α-cristobalite SiO2(101) with 4.9 single silanols per nm², reaction O-H* + TiCp(OMe)3 → O-Ti(C5H5)(OMe)2* + MeOH (first ligand exchange), 1.63 nm² cell | transition-state theory on r2SCAN+rVV10 (remark: this method missed its lab check on barriers) | log10 of the rate constant of crossing the barrier in s⁻¹ (from the adsorbed state, 100 °C): 6.2 | log10 of the rate constant of crossing the barrier in s⁻¹ (from the adsorbed state, 200 °C): 7.3 | log10 of the rate constant of crossing the barrier in s⁻¹ (from the adsorbed state, 300 °C): 8.0 | log10 of the rate constant of crossing the barrier in s⁻¹ (from the adsorbed state, 400 °C): 8.5
β-Si₃N₄(0001) with a mixed termination of 6.0 NH and 6.0 Cl per nm², etch step (*N)SiCl3 + HCl(g) + H2O(g) → *NH + H2O(g) + SiCl4(g) (HCl breaking the last Si-N back bond, with H2O as the proton's relay; once the site has reacted with 2 HCl), 1.50 nm² cell | transition-state theory on rev-vdW-DF2//r2SCAN+rVV10 (remark: r2SCAN+rVV10 missed its lab check on barriers; includes the strain of a crowded layer) | log10 of the rate constant of crossing the barrier in s⁻¹ (from the adsorbed state, 25 °C): -11.1 | log10 of the rate constant of crossing the barrier in s⁻¹ (from the adsorbed state, 250 °C): -1.8 | log10 of the rate constant of crossing the barrier in s⁻¹ (from the adsorbed state, 600 °C): 3.1